Hf3Zr3TcSb2 (P-62m)
functional: DFT-r2SCAN
net magnetic moment μ: 0.00 μ_B/atom

AlLiSe4Si (I222, orthorhombic)
functional: r2SCAN+rVV10
maximum electromechanical coupling coefficient k_t²: 0.9 %
maximum longitudinal piezoelectric strain coefficient: 7.0 pC/N
largest e_33 over all crystal orientations: 0.13 C/m2
maximum longitudinal piezoelectric voltage coefficient: 114.4 mV m/N
hydrostatic charge constant (d_h): 0.0 pC/N
largest shear piezoelectric strain constant: 27.3 pC/N

Ca2Pb (P6_3/mmc, hexagonal)
functional: DFT-r2SCAN
calculated band gap E_g: 0.00 eV
experiment: Ca2Pb (phase not stated): band gap = 0.46 eV (298 K, from conductivity slope or optical absorption edge, not stated which)

BiBrPo (P-3m1, trigonal)
functional: r2SCAN+rVV10
cell volume per atom: 36.3 Å³ per atom